crystal, case, method, remark, result
Pt_Rh substitutional defect 3.3 Å beneath the Si-terminated MnP-type RhSi(011) surface, lattice constants ordered b < a < c, r²SCAN+rVV10 on rescaled rev-vdW-DF2 geometries, the same calculation in rev-vdW-DF2 missed its lab check on pure metals, substitutional energy of Pt at the Rh site (μ_Pt and μ_Rh from the pure solids) 0.11 eV
indium substituting for a single silicon atom 3.5 Å beneath the nickel-terminated (100) surface of delta-Ni2Si, lattice constants ordered b < a < c, r²SCAN+rVV10 on rescaled rev-vdW-DF2 geometries, the same calculation in rev-vdW-DF2 missed its lab check on pure metals; the clean slab may be magnetic, "ΔE_sub (In from InH3(g) − 3/2 H2(g), Si to Si(s)) 0.03 eV"
substitutional Ta impurity at a lattice site 2.5 Å beneath the (110) surface of Cu, -, BEEF-vdW on rescaled rev-vdW-DF2 geometries, the same calculation in rev-vdW-DF2 missed its lab check on pure metals, substitutional energy of Ta at the Cu site (μ_Ta and μ_Cu from the pure solids) 1.08 eV; E_segr from a like site at 3.7 Å depth to this site (negative if exothermic) -0.20 eV
Al in place of one Mo atom 4.0 Å below the stepped Mo(321) surface, -, rev-vdW-DF2, this method missed its lab check on pure metals, substitutional energy of Al at the Mo site (μ_Al and μ_Mo from the pure solids) -0.48 eV
Si/Ti-terminated Ti5Si3(0001) with one Ti atom 3.8 Å below the surface replaced by Al, -, rev-vdW-DF2, this method missed its lab check on pure metals; not fully relaxed, substitutional energy of Al at the Ti site (μ_Al and μ_Ti from the pure solids) 1.05 eV
Si-on-Ni antisite defect 0.7 Å under the Si-terminated (111) face of NiSi2, -, BEEF-vdW on rescaled rev-vdW-DF2 geometries, the same calculation in rev-vdW-DF2 missed its lab check on pure metals, Si-on-Ni substitutional formation energy E_form with chemical potentials from the elemental solids (Ni ferromagnetic) 2.15 eV; E_segr from a like site at 3.8 Å depth to this site (negative if exothermic) -0.68 eV
Ag_Ta substitutional defect in amorphous TaB2, averaged over the different sites, RPBE on r²SCAN geometries, not checked against measurements; a learned potential made the glass, substitutional formation energy referenced to bulk Ag and bulk Ta 3.20 eV
B in place of one Si atom 2.7 Å below the Si-terminated hexagonal MoSi2(10-11) surface, -, rev-vdW-DF2, this method missed its lab check on pure metals, "ΔE_sub (B from BH3(g) − 3/2 H2(g), Si to Si(s)) 0.36 eV; E_segr from a like site at 4.5 Å depth to this site (negative if exothermic) 0.01 eV"